We ran DD-PBE0 on HSE06 geometries on the Ga_{In}–Mg_{In} center in bixbyite indium oxide (charge 0, spin 1/2, on the In site with 6 O at a mean 2.18 Å and the In site with 6 O at a mean 2.19 Å, about C1 symmetry, nucleus: In with 5 O at 2.11 to 2.20 Å, 2.57 Å from the atom with the most spin) (remark: a lower, rearranged state exists) and found that its ¹¹⁵In nuclear quadrupole coupling constant is -138 MHz and its atomic spin population (Voronoi partitioning) is -0.004 electrons.